Task: estimate the LDA result for hexagonal AsC2SiTi4 (space group P-6m2).
Answer: theoretical band gap 0.00 eV

Task: estimate the r2SCAN result for monoclinic Cu6InPd6Sn2 (space group C2/m).
Answer: density of states within about 0.4 eV of the Fermi level 0.374 states/eV per atom and energy of mixing from Pd2Cu2Sn and Pd2Cu2In in the C2/m structure 1.008 meV/atom

Q: What does r2SCAN give for Re substituting for Cr (Re_Cr) in CCr2Ga MAX phase (1 in 16) (remark: doubtful)?
A: The lattice constant a is 2.918 Å, the lattice constant c is 12.57 Å, the mean distance from the doped site to its 3 nearest neighbours is 2.060 Å and the change in volume per atom is 6.501 %.

Q: What does r2SCAN+rVV10 give for Cu substituting for Mn (Cu_Mn) in tetragonal MnMoV2 (space group P4/mmm) (1 in 8)?
A: The substitution energy is 0.79 eV.